Calculated properties

Within B2GP-PLYP-D3(BJ)//ωB97X-D3(BJ), the gas-phase dissociation Ru(NH2)(hfac)(CO)2 → Ru(hfac)(CO)2 + NH2 (hfac: hexafluoroacetylacetonato) (remark: not checked against measurements) is found to have a bond dissociation energy at 0 K of 2.24 eV.

Within ωB97M-V/C-PCM//B3LYP-D4, HO2⁻ cleavage of the Si-O bond in Si(CH3)2(OH)-OSi(OH)3, a cluster model of low-k organosilicate glass, in aqueous solution with the O-O bond of HO2⁻ retained (with 3 extra explicit water molecules and 1 M etchant, via an associative route) (remark: this method missed its lab check) is found to have a Gibbs energy of the reactant complex relative to the separated reactants (25 °C) of -29.7 kJ/mol, a Gibbs energy of the first transition state relative to the separated reactants (Si-O forms and H transfer, 25 °C) of 35.1 kJ/mol, a Gibbs energy of the intermediate relative to the separated reactants (adduct, 25 °C) of 16.8 kJ/mol, a Gibbs energy of the second transition state relative to the separated reactants (Si-O breaks, 25 °C) of 38.1 kJ/mol and a Gibbs energy of the product complex relative to the separated reactants (25 °C) of -7.0 kJ/mol.

Within DFT (r2SCAN), an O atom (bonded to 3 In; 2.56 Å from the defect) at an O vacancy holding two H (charge +2; as one H on metal and a hydroxyl; the missing O was bonded to 4 In; nearest metals In at 1.9 Å, In at 2.0 Å, In at 2.4 Å, In at 2.6 Å and In at 3.3 Å) in amorphous In-Zn-O with In:Zn = 2:1 (remark: not checked against measurements; a learned potential made the glass; includes a lasting rearrangement of the glass; without the cell's charged background, about 0.2 eV higher per unit of positive charge; with the core hole its sign may differ) is found to have an initial-state O 1s binding-energy shift (relative to its element's mean in the defect-free film) of -0.42 eV and an initial-state O 1s binding-energy shift (relative to the same atom without the defect) of 0.21 eV.

An F atom (in F5Mo; bonded to Mo; one of 3 alike) of reacted MoF6 (split into F5MoO (with O from the slab, on In) and F (on In)) on fluorinated bixbyite In2O3(111) slab with 3.4 bridge-site F atoms per nm² of surface (coverage = 0.56/nm2) was studied in HSE06 ΔSCF on r2SCAN+rVV10 geometries (remark: not checked against measurements; other products may be lower; less sure, as electrons probably drifted into a level that the hole pulls down), where its core-level F 1s binding-energy shift (relative to F bonded to Mo in gaseous MoF6) equals -1.92 eV.

Within DFT (r2SCAN), diffusion of the interstitial N along the (103)[010] symmetric tilt grain boundary in C11b MoSi2 (remark: not checked against measurements) is found to have a segregation energy from the same defect in bulk MoSi2 (negative if bound) of -1.36 eV.

An O atom (bonded to 2 In and 1 Ga; 3.36 Å from the defect) at interstitial H (charge +1; as a hydroxyl; nearest metals Zn at 2.4 Å, Ga at 2.5 Å, In at 2.6 Å, In at 2.8 Å and In at 2.9 Å) in amorphous In-Ga-Zn oxide (In:Ga:Zn = 4:1:1) was studied in LAK on r2SCAN geometries (remark: such values missed their lab check; a learned potential made the glass), where its quadrupole coupling C_Q of ¹⁷O equals 5.22 MHz.

Within hybrid DFT (HSE06), O interstitial near SiO2 on both polar faces of Al0.25Ga0.75N (5.1 Å into the Al0.25Ga0.75N from interface 2, the N face, (000-1), of Al0.25Ga0.75N against SiO2, bonded to 2 Al + 2 Ga at charge +2, bonded to 3 Al at charge -2) (remark: one site in one model; a metastable level; this method missed its lab check) is found to have a transition level above valence band of Al0.25Ga0.75N (0/-1) of 3.26 eV, a transition level below conduction band of Al0.25Ga0.75N (0/-1) of 0.45 eV, a transition level above valence band of amorphous SiO2 (0/-1) of 4.21 eV and a transition level below conduction band of amorphous SiO2 (0/-1) of 3.26 eV.

Vacancy-assisted Be migration in molybdenum (Im-3m) (substituting for Mo, as a complex with a vacant Mo site) was studied in DFT (r2SCAN), where its Bader charge of Be (in the lowest state) equals 0.66 e, its magnetic moment of Be (in the lowest state) equals 0 μB, its relaxation volume (in the lowest state) equals -10.5 Å³ and its shortest Be-Mo distance (in the lowest state) equals 2.70 Å.